Simulation summary

- bare InP(110), reaction Al(CH3)3(g) → Al(CH3)2* + CH3* (dissociative adsorption; Al(CH3)2 goes to the P atom and CH3 to the In atom) at two bonded surface atoms (bare In and bare P), in-plane supercell area of 1.47 nm²: r2SCAN+rVV10 (remark: charges from the smooth valence density) atoms-in-molecules (Bader) charge on the reacting phosphorus in the activated complex -1.31 e, atoms-in-molecules (Bader) charge on the reacting indium in the activated complex 0.98 e, atoms-in-molecules (Bader) charge on the reacting aluminum in the activated complex 2.21 e, atoms-in-molecules (Bader) charge on the reacting carbon in the activated complex -0.37 e